With r2SCAN+rVV10//rev-vdW-DF2, we obtain for the reaction Ru(C2H5)Cp(CO)2* + O* → Ru(C2H4)Cp(CO)2* + OH* on Ru(10-15) (remark: this method puts whole depositions too far uphill) a reaction energy with each species adsorbed separately of -1.38 eV.